Calculated properties

Task: estimate the WC result for Ni3Ru4 in C2/m.
Answer: D(E) averaged from about 0.2 eV below to about 0.2 eV above E_F 1.135 states/eV per atom

Q: What does GGA-PBE give for AuCuSn2 in Pmma, orthorhombic?
A: The D(E) averaged from about 0.2 eV below to about 0.2 eV above E_F is 0.348 states/eV per atom.

Q: What does GGA-PBE give for B2 AuZn ((001) in-plane biaxial strain of +2%)?
A: The D(E) averaged from about 0.2 eV below to about 0.2 eV above E_F is 0.243 states/eV per atom, the average Fermi velocity is 14.53 10⁵ m/s and the average in-plane stress (tensile positive) is 0.367 GPa.

Task: estimate the LDA result for Hf2PtSe4Te2 in P3m1, trigonal.
Answer: D(E) averaged from about 0.2 eV below to about 0.2 eV above E_F 0.171 states/eV per atom

Q: What does r²SCAN+D3(BJ)-ATM give for AgGaSSe in P3m1, trigonal?
A: The D(E) averaged from about 0.2 eV below to about 0.2 eV above E_F is 0.534 states/eV per atom.

Q: What does GGA-PBEsol give for Ti2GaC MAX phase in P63/mmc, hexagonal?
A: The D(E) averaged from about 0.2 eV below to about 0.2 eV above E_F is 0.332 states/eV per atom.

Task: estimate the GGA-PBE result for Nb2AsP in Imm2 (-1% uniaxial strain along [100]) (remark: doubtful).
Answer: D(E) averaged from about 0.2 eV below to about 0.2 eV above E_F 0.187 states/eV per atom

Q: What does PBE+D3(BJ) give for NbMoS2Se2 in P3m1, trigonal?
A: The D(E) averaged from about 0.2 eV below to about 0.2 eV above E_F is 0.469 states/eV per atom.

Task: estimate the GGA-PBE result for TiSi in Cmmm, orthorhombic (uniaxial [001] strain of -2%).
Answer: D(E) averaged from about 0.2 eV below to about 0.2 eV above E_F 0.588 states/eV per atom and average Fermi velocity 4.596 10⁵ m/s

Q: What does GGA-PBEsol give for Pb3Si7 in I-4m2, tetragonal?
A: The D(E) averaged from about 0.2 eV below to about 0.2 eV above E_F is 0.323 states/eV per atom.

Task: estimate the SCAN result for ordered Ta0.6Nb0.4C in C2/m, monoclinic ((001) in-plane biaxial strain of +2.4%).
Answer: D(E) averaged from about 0.2 eV below to about 0.2 eV above E_F 0.328 states/eV per atom

Q: What does GGA-PBEsol give for TiNbCo6 in P4/mmm (+1.5% biaxial strain in the (001) plane, other dimensions held)?
A: The D(E) averaged from about 0.2 eV below to about 0.2 eV above E_F is 1.187 states/eV per atom, the energy difference ΔE with respect to the unstrained lattice is 7.906 meV per atom and the average in-plane stress (tensile positive) is 7.742 GPa.